{"compound": "monoclinic Mg₅Zn₂O₇ (magnesium zinc oxide)", "space_group": "C2/m, monoclinic", "system": "Cu_Mg center (site 1 of 3), 20% Cu-doped", "method": "mBJ", "net spin moment of the cell [μB]": 1, "largest spin moment on one atom [μB]": 0.796}